DFT results

formula & space group & functional & remark & mixing energy relative to TiCoPtAl and TiRuPtAl in the I$\bar{4}$m2 structure [meV/atom] \\
\hline
Ti2CoRuPt2Al2 & C222 & DFT (r2SCAN) & doubtful: the cell and its end members may not have kept one structure & -27.61 \\